First-principles data

With PBEsol (partly with r2SCAN force constants) + T-matrix and Boltzmann transport, we obtain for Cd incorporated on the Al sublattice in wurtzite AlN (q = -1, w/o free-carrier scattering, directional avg.) (remark: the same calculation in r2SCAN missed its lab check on dopants that give free carriers; the defect's scattering is probably a little low; from a small supercell, whose images affect the defect strongly) a critical defect concentration for a 10% drop in κL at room temperature of 2.3e+18 cm⁻³ and a critical defect concentration for a 50% drop in κL at room temperature of 5.3e+19 cm⁻³.
With r2SCAN+rVV10, we obtain for a B atom (in B2H6; bonded to 4 H, and to Zr of the surface) of reacted B2H6 (rearranged) on hydroxylated (-111) surface of monoclinic ZrO2 with 4.5 bridging OH groups per nm² (coverage 0.75 × 10¹⁴ cm⁻²) (remark: other products may be lower) a shortest B–H bond of 1.20 Å, a distance from B to its farthest bonded H neighbor of 1.30 Å, a B(adsorbate)-Zr(surface) bond distance of 2.84 Å and a height above the topmost non-hydrogen atom of the adsorbate-free surface of 1.2 Å.
With DFT (PBEsol), we obtain for Ti at the Σ13 (31-40) symmetric tilt grain boundary about [0001] in hcp Ru (areal solute density 1/0.83 nm⁻²) (remark: only its sign in r2SCAN was checked against measurements) a ΔW_sep per solute atom (Rice-Wang), as-cleaved solute site, negative for embrittlement of 0.08 eV.
Calculations on a surface Al atom (bonded to 5 O; 0.7 Å below the adsorbate-free surface's top heavy atom) beside reacted AlMe3 (split into CH3Al (on O) and 2 × CH3 (on Al)) on bare alpha-Al2O3 (0001) (coverage 0.73 × 10¹⁴ cm⁻²) with r2SCAN+rVV10 (remark: other products may be lower) yield a shortest Al–O bond of 1.72 Å and a distance from Al to its farthest bonded O neighbor of 2.11 Å.
With B2GP-PLYP-D3(BJ)//ωB97X-D3(BJ), we obtain for gaseous TaCl (name: tantalum monochloride) (remark: not checked against measurements; includes a large, rough spin-orbit shift; a ground state's spin is unsure; spin-contaminated) an IE_v of 7.49 eV and an adiabatic IP of 7.42 eV.
With PBE0-D3(BJ)//ωB97X-D3(BJ), we obtain for the Nb(N(CH3)2)4(SiH3) + HN(CH3)2 product channel of the gas-phase Nb(N(CH3)2)5 + SiH4 reaction (remark: not checked against measurements) an enthalpy of activation at 298 K (singlet pathway, from separated reactants) of 108.4 kJ mol⁻¹.
With r2SCAN meta-GGA, we obtain for substitutional P in cubic Nb in Im-3m a point-defect relaxation volume from a 216-site supercell calculation of -7.7 Å³, a shortest defect–Nb distance of 2.82 Å and a Bader charge of the P defect atom of -1.41 e.
With r2SCAN+rVV10, we obtain for the 4H-SiC(0001) surface with one OH on every topmost Si atom, after substitution of F for 1.0 OH per nm² (cell area 0.98 nm²) (remark: on the hexagonally stacked one of this polytype's two terraces; the starting surface has a lower form) a mean net atomic charge (Bader) of added F with 1 Si neighbors of -0.88 e and a d_F-Si (avg.), added F bound to 1 Si of 1.609 Å.